{"compound": "Fe2PtPdNi4", "space_group": "Amm2, No. 38", "system": "-1.5% uniaxial deformation along [001], cell otherwise fixed", "method": "PET-OMat-S (machine-learned potential)", "energy relative to the unstrained cell [meV/atom]": 2.081, "uniaxial stress, positive in tension [GPa]": -3.563}
{"compound": "Y2VPO8", "space_group": "I-4m2, No. 119", "system": "(001)-plane biaxial strain: -3%", "method": "PET-OMat-S (machine-learned potential)", "energy relative to the unstrained cell [meV/atom]": 17.50, "mean in-plane stress, positive in tension [GPa]": -7.663}
{"compound": "Na2MgZnAs2", "space_group": "P-4m2, No. 115", "system": "(001)-plane biaxial strain: +2%", "method": "DFT (r2SCAN)", "energy relative to the unstrained cell [meV/atom]": 4.613, "mean in-plane stress, positive in tension [GPa]": 1.672}
{"compound": "CuAu-ordered GaInP2", "space_group": "P-4m2", "system": "+2.4% biaxial strain in the (001) plane", "method": "DFT (LDA)", "energy relative to the unstrained cell [meV/atom]": 8.624, "mean in-plane stress, positive in tension [GPa]": 2.548}